formula; case; theory; remark; result
vacant O site in amorphous InGaZnO4 (270 K/ps quench); averaged over O sites with 1 In + 3 Zn neighbours; r2SCAN; "a learned potential made the glass; not checked against measurements"; energy relative to the mean O site, charge state +2 0.07 eV
interstitial H in amorphous In-Ga-Zn oxide (In:Ga:Zn = 3:1:2); mean over O sites bonded to 2 In + 1 Ga; r2SCAN; "a learned potential made the glass; not checked against measurements"; energy relative to the mean O site, charge state +1 -0.02 eV
interstitial hydrogen in amorphous indium gallium zinc oxide (In:Ga:Zn = 2:3:1); averaged over O sites with 3 In + 1 Ga neighbours; r2SCAN; "a learned potential made the glass; not checked against measurements"; energy relative to the mean O site, charge state +1 0.27 eV
an O vacancy in amorphous In-Ga-Zn oxide (In:Ga:Zn = 5:1:6); mean over O sites bonded to 2 In + 2 Zn; r2SCAN; "a learned potential made the glass; not checked against measurements"; energy relative to the mean O site, charge state +2 -0.10 eV